Calculated properties

crystal; symmetry; case; functional; remark; result
Fe₂AsI; P6̄m2; -; DFT (PBEsol); -; heat of formation 0.14 eV/atom
GaScO3; R-3; +1.5% uniaxial strain along [11-20], other dimensions held; DFT (PBEsol); -; "average nearest-neighbor distance 1.978 Å; d_min(Ga–first shell) 1.957 Å; largest Ga–ligand distance in the first coordination shell 2.106 Å"
Na₆Cl₅I; Cmmm; -; DFT (PBE); doubtful; directionally averaged hole effective mass (harmonic mean) 1.338 mₑ
Al₃YLa₂O₉; Cmmm; ε_biax = +0.8% in the (001) plane; MACE-MPA-0 (machine-learned potential); -; "elastic strain energy 1.577 meV atom⁻¹; average in-plane stress (tensile positive) 2.882 GPa"
SnAl₂BaO₆; R32; P = 5 GPa; WC; -; theoretical energy band gap 0.28 eV
AgPtMo₃W₃; Pmmm; -; r²SCAN+SOC; -; volume 15.6 A^3/atom
ordered Si₀.₅Ge₀.₅; P6̄m2; +1.6% strain along [112̄0], no Poisson relaxation; DFT (PBE); -; "average nearest-neighbor distance 2.425 Å; d_min(Si–first shell) 2.396 Å; largest Si–ligand distance in the first coordination shell 2.443 Å"
Zn5S4Se; I-4m2; -1.2% biaxial strain in the (001) plane; optB88-vdW; -; "directionally averaged hole effective mass (harmonic mean) 0.366 mₑ; elastic strain energy 1.618 meV atom⁻¹; average in-plane stress (tensile positive) -0.917 GPa"
ordered Na₀.₅Li₀.₅Ta₀.₅Nb₀.₅O₃; R3; ε_biax = +1.5% in the (0001) plane; DFT (PBEsol); -; "lattice parameter a 5.424 Å; unit cell dimension c 13.66 Å; mass per unit volume 5.725 g/cm³; average nearest-neighbor distance 1.980 Å; d_min(Li–first shell) 2.183 Å; largest Li–ligand distance in the first coordination shell 2.322 Å"
ordered KTa₀.₅Nb₀.₅O₃; P4mm; uniaxial strain ε = +0.75% along [100]; optB88-vdW; -; directionally averaged hole effective mass (harmonic mean) 1.512 mₑ
ScBa2BiO6; P4/mmm; -; DFT (PBEsol); -; heat of formation -2.50 eV/atom
Al₆Cu₂Ru; I4/mmm; P = 4.5 GPa; r2SCAN meta-GGA; -; volume strain ε_V -3.706 %